First-principles data

When Pt replacing Zn (Pt_{Zn}) in O1 Zn1 (q = -1, S = 1/2, Pt relaxed off-site, no electron-phonon scattering, defect density 1e20 cm⁻³) is calculated with HSE06 (partly with r2SCAN force constants) + T-matrix and Boltzmann transport (remark: the same calculation in r2SCAN missed its lab check on dopants that give free carriers; the defect's scattering is probably a little low; leaves out scattering by the defect's spin or reorientation), the in-plane (⊥ c) lattice thermal conductivity at 300 K is 22.7 W/m·K and the κL ∥ c at 300 K is 24.8 W/m·K.

We ran PBEsol (partly with r2SCAN force constants) + T-matrix and Boltzmann transport on interstitial Al in ZnInGaO4 [R3m] (ordered model, charge +3, no free-carrier scattering, 1e20 defects/cm³, averaged over directions) (remark: the same calculation in r2SCAN missed its lab check on dopants that give free carriers; the defect's scattering is probably a little low; the real, disordered material conducts heat much less well) and found that its 300 K lattice thermal conductivity with phonon MFPs boundary-limited to 20 nm is 3.96 W/m·K, its 300 K lattice thermal conductivity with phonon MFPs boundary-limited to 100 nm is 5.95 W/m·K and its 300 K lattice thermal conductivity with phonon MFPs boundary-limited to 1000 nm is 9.27 W/m·K.

We ran r2SCAN + T-matrix and Boltzmann transport on Sc replacing Al (Sc_{Al}) in alpha-Al2O3 (q = -1, S = 1/2, no electron-phonon scattering, defect density 1e20 cm⁻³, orientational average) (remark: this method missed its lab check on dopants that give free carriers; leaves out scattering by the defect's spin or reorientation) and found that its lattice thermal conductivity κL at 300 K in the mass-only approximation for defect scattering is 38.0 W/m·K.

When interstitial Al in α-Ga2O3 [R-3c] (charge +3, no free-carrier scattering, 1e20 defects/cm³, averaged over directions) is calculated with HSE06 (partly with r2SCAN force constants) + T-matrix and Boltzmann transport (remark: the same calculation in r2SCAN missed its lab check on dopants that give free carriers; the defect's scattering is probably a little low), the phonon thermal conductivity at 300 K including only the defect's force-constant perturbation and not its mass is 11.0 W/m·K.

We ran PBEsol (partly with r2SCAN force constants) + T-matrix and Boltzmann transport on Na replacing C (Na_{C}) in 4H-SiC (4H polytype, off-site Na_C(h) resembling Na_i next to V_C, charge state +2, 1 unpaired electron, phonon–free-carrier scattering excluded, averaged over directions) (remark: the same calculation in r2SCAN missed its lab check on dopants that give free carriers; the defect's scattering is probably a little low; leaves out scattering by the defect's spin or reorientation; may not be converged in the phonon mesh; rough, as it's largely extrapolated to long waves; from a small supercell, whose images affect the defect strongly; rough, as a distortion around the defect is nearly unstable; sensitive to a small gap between the defect's levels) and found that its phonon heat conductivity for 1 × 10²¹ defects per cubic centimeter at 300 K is 45.2 W/m·K.

When the Al interstitial (Al_{i}) in Si (charge state +2, 1 unpaired electron, free-carrier scattering neglected, defect concentration 1 × 10²⁰ cm⁻³) is calculated with PBEsol (partly with r2SCAN force constants) + T-matrix and Boltzmann transport (remark: the same calculation in r2SCAN missed its lab check on dopants that give free carriers; leaves out scattering by the defect's spin or reorientation), the 300 K lattice thermal conductivity with phonon MFPs boundary-limited to 20 nm is 12.2 W/m·K, the 300 K lattice thermal conductivity with phonon MFPs boundary-limited to 100 nm is 24.5 W/m·K and the 300 K lattice thermal conductivity with phonon MFPs boundary-limited to 1000 nm is 45.1 W/m·K.

When Mo at a substitutional site (Mo_{C}) in C [Fd-3m] (Mo relaxes away from the ideal site, net defect charge +2, phonon scattering by carriers not included) is calculated with r2SCAN + T-matrix and Boltzmann transport (remark: this method missed its lab check on dopants that give free carriers), the phonon thermal conductivity at 300 K and a defect density of 1 × 10¹⁷ cm⁻³ is 2300 W/m·K, the 300 K lattice thermal conductivity at a defect density of 1E18 cm-3 is 2080 W/m·K, the 300 K lattice thermal conductivity at a defect density of 1E19 cm-3 is 1260 W/m·K and the phononic thermal conductivity at 300 K with 1 × 10²⁰ defects per cubic centimeter is 397 W/m·K.

When interstitial P in zinc-blende GaAs [F-43m] (charge -1, no free-carrier scattering, 1e20 defects/cm³) is calculated with r2SCAN + T-matrix and Boltzmann transport (remark: this method missed its lab check on dopants that give free carriers; the defect's scattering is probably a little low), the phonon thermal conductivity at 300 K including only the defect's force-constant perturbation and not its mass is 18.9 W/m·K.